{"compound": "HfO4Zr", "space_group": "Pc, monoclinic", "system": "O_i× center, vs. pure elements, 24 atoms/cell", "method": "PBE", "defect formation energy [eV]": 1.65}
{"compound": "S3Sn2Te", "space_group": "Ima2, orthorhombic", "system": "S_i× center, vs. pure elements, 24 atoms/cell", "method": "MACE-MPA-0 (machine-learned potential)", "defect formation energy [eV]": 0.84}
{"compound": "graphite (C)", "space_group": "P63/mmc, hexagonal", "system": "O_i× center, vs. pure elements, 48 atoms/cell", "method": "SevenNet-l3i5 (machine-learned potential)", "remark": "doubtful: it includes the strain energy of another functional's geometry", "defect formation energy [eV]": 1.63}
{"compound": "YScInN3", "space_group": "I4mm", "system": "neutral Sc-on-Y antisite, 30-atom cell, from the pure elements", "method": "r2SCAN", "remark": "doubtful: it includes the strain energy of another functional's geometry", "defect formation energy [eV]": -0.53}
{"compound": "HfSiO4", "space_group": "Cmmm", "system": "neutral O vacancy (next to 1 Hf and 2 Si), 24-atom cell, from the pure elements", "method": "PBE", "remark": "doubtful: it includes the strain energy of another functional's geometry", "defect formation energy [eV]": 5.43}
{"compound": "Al4AsP3", "space_group": "Amm2, orthorhombic", "system": "Cu_i× center, vs. pure elements, 32 atoms/cell", "method": "revPBE", "remark": "doubtful: it includes the strain energy of another functional's geometry", "defect formation energy [eV]": 1.94}
{"compound": "rocksalt InN", "system": "In_i× center, supercell size: 32 atoms, chemical potential limit: In-rich", "method": "revPBE", "remark": "doubtful: it includes the strain energy of another functional's geometry", "defect formation energy [eV]": 11.14}
{"compound": "β-N4Si3", "space_group": "P63/m, hexagonal", "system": "V_N× center (site 2 of 2), supercell size: 28 atoms, chemical potential limit: Si-rich", "method": "PBEsol", "defect formation energy [eV]": 3.34}
{"compound": "CdMgO6Sn2", "space_group": "R3, rhombohedral", "system": "Mg_i× center, vs. pure elements, 40 atoms/cell", "method": "MACE-MPA-0 (machine-learned potential)", "defect formation energy [eV]": -0.74}
{"compound": "MoReS2Se2", "space_group": "P1", "system": "neutral Se vacancy (site 4 of 4), 24-atom cell, from the pure elements", "method": "r2SCAN", "remark": "doubtful: it includes the strain energy of another functional's geometry", "defect formation energy [eV]": 1.07}
{"compound": "Hf2S3Se", "space_group": "P3m1, trigonal", "system": "S_Se× center, vs. pure elements, 24 atoms/cell", "method": "PBE+D3(BJ)", "defect formation energy [eV]": -0.51}
{"compound": "Al2Ge2La", "space_group": "P-3m1, trigonal", "system": "Ge_Al× center, in-plane strain: -1.5% biaxial, plane: (0001), cell size: 45 atoms, μi = μi(pure element)", "method": "PBEsol", "defect formation energy [eV]": 0.69}
{"compound": "GaIn2Te3", "space_group": "P-3m1, trigonal", "system": "Te_In× center, vs. pure elements, 24 atoms/cell", "method": "r2SCAN", "defect formation energy [eV]": 1.27}
{"compound": "α-O2Te", "system": "F_i× center, supercell size: 24 atoms, chemical potential limit: Te-rich", "method": "r2SCAN", "defect formation energy [eV]": -0.33}
{"compound": "Cd3S4Zn", "space_group": "P3m1, trigonal", "system": "Zn_i× center, -2.4% biaxial strain in the (0001) plane of the ordered structure, 32-atom supercell, referenced to the pure elements", "method": "LDA", "defect formation energy [eV]": 2.35}
{"compound": "Hf2ZrTiO8", "space_group": "P-42m", "system": "neutral O vacancy (4-fold site), 24-atom cell, from the pure elements", "method": "PBE", "remark": "doubtful: it includes the strain energy of another functional's geometry", "defect formation energy [eV]": 5.48}